Simulation summary

formula  symmetry  system  theory  remark  result
CuNb  #123  on the lattice of NbPt  r2SCAN  -  in-plane ρλ product 5.051 10⁻¹⁶ Ω m²; ρ × λ parallel to the c axis 11.74 10⁻¹⁶ Ω m²
MoNi3  #139  on the lattice of MoPt3  PBEsol  -  electronic DOS in a window of about ±0.2 eV centered on the Fermi energy 1.114 states/eV per atom; ⟨vF⟩ 2.282 10⁵ m/s; largest on-site spin moment 0.000 μ_B
Sr2AsI  R-3m  +3% uniaxial strain along [1-100], other dimensions held  HSE06  -  calculated direct gap Eg,dir 2.351 eV; total energy per atom referenced to zero strain 5.651 meV atom⁻¹; applied uniaxial stress (σ > 0 for tension) 1.627 GPa
ordered CdSe0.5Te0.5  #156  -  r2SCAN  -  lowest optical phonon frequency at Γ (imaginary shown as negative) 19.38 cm⁻¹
ordered ScSi0.25Ge0.75  #8  -  rSCAN  -  electronic DOS in a window of about ±0.4 eV centered on the Fermi energy 0.481 states/eV per atom
Ba2PbS2SrTe2  #10  -  MS2  -  heat of formation -1.59 eV/atom
PSiTa  #129  -  HSE06  -  atomic volume 15.0 Å3/atom
Te2V3  #139  -  LDA  -  heat of formation -0.19 eV/atom
Y6InAgZn4  I4/mmm  -  r2SCAN  -  calculated density 5.979 g/cm3; mean NN distance 3.104 angstrom; lattice parameter a 5.097 angstrom; lattice constant c 21.76 angstrom; mean interatomic distance between silver and its 8 nearest neighbouring atoms 3.201 angstrom; mean interatomic distance between indium and its 8 nearest neighbouring atoms 3.201 angstrom
Sc4BiSb3S4  I4mm  -  r2SCAN  -  heat of formation -1.37 eV/atom
AlV3O6  R3  -  r2SCAN  not the ground state  atomic volume 9.6 Å3/atom
Mg5Y3  #139  -  PBEsol  -  C33 56.48 GPa; C44 43.47 GPa; ν (Hill average) 0.255; longitudinal wave velocity of the polycrystalline aggregate 4.912 km/s; vt (polycrystal) 2.817 km/s; θD from elastic constants 316.9 K
CaHf2N4Sr  #99  -0.8% biaxial strain in the (001) plane  r2SCAN  -  (001) out-of-plane strain 0.738 %
LiRhS2  #166  -  mTASK  -  hole eff. mass (directional harmonic avg.) 1.365 m₀
Hf2O8SiSn  #12  -  MS-PBEl  -  calculated energy band gap 2.38 eV
Ag2CoInPd  #156  -  PET-OMat-S (machine-learned potential)  -  G_VRH 18.55 GPa; Young's modulus (Voigt–Reuss–Hill average) 52.00 GPa; C11 116.6 GPa; C12 87.54 GPa; C13 60.71 GPa; C33 141.4 GPa
AlIrLiTa  #216  at 12 GPa  WC  -  calculated energy band gap 0.33 eV
CNNb2  #51  -  rev-vdW-DF2  -  atomic volume 11.1 Å3/atom
Ge2Te5  #12  -  GW (G0W0 from r2SCAN)  -  calculated energy band gap 0.32 eV
TlLaTe2  R3m  on the lattice of KLaTe2  r2SCAN  -  calculated direct gap Eg,dir 2.262 eV
Ni2RuW  #123  -  RPA@r2SCAN  -  heat of formation 0.02 eV/atom
WTi5N3  P3m1  -  PBEsol  -  lowest optical phonon frequency at Γ (imaginary shown as negative) -71.73 cm⁻¹
Br4CsF4KRb2  #38  -  PBEsol  -  longitudinal wave velocity of the polycrystalline aggregate 2.821 km/s; vt (polycrystal) 1.359 km/s; θD from elastic constants 152.1 K
CuCN  P6mm  on the lattice of AuCN  evGW0@r2SCAN  -  calculated energy band gap 2.53 eV